PtSe [R3m] (+2% biaxial strain in the (0001) plane) was studied in MS-B86bl, where its density of electronic states g(E) within roughly 0.2 eV on either side of the Fermi level equals 0.483 states/eV per atom.
cadmium niobate [Fd-3m] was studied in HSE06+BSE, where its index of refraction n at a wavelength of 589 nm accounting for electron-hole attraction equals 2.508.
Within PET-OMat-S (machine-learned potential), In4AlPAs4 [R3m] (-3% uniaxial strain along [11-20]) is found to have a lowest zone-centre optic mode frequency (negative when imaginary) of 32.61 cm^-1.
zinc hafnium nitride (ZnHfN2) [I-42d] (+2.4% biaxial strain parallel to (001), zero out-of-plane strain) was studied in r2SCAN+D3(BJ), where its E_strain equals 14.65 meV atom⁻¹ and its mean in-plane stress (negative in compression) equals 6.990 GPa.
ordered Cd0.2Zn0.8S0.6Te0.4 [R3m] (pressure: 2 GPa) was studied in HSE12s, where its calculated band gap equals 1.37 eV.
ordered Mg0.25Zn0.75Se0.5S0.25Te0.25 [Pm] was studied in DFT-LDA, where its cell volume per atom equals 23.1 Å^3/atom.
YBaSe2F [P4/mmm] (ε_biax = -1% in the (001) plane) was studied in rev-vdW-DF2, where its cell volume per atom equals 26.9 Å^3/atom.
Within DFT-LDA, cesium potassium mercury oxide (CsKHgO2) [I4mm] is found to have a calculated band gap of 1.92 eV.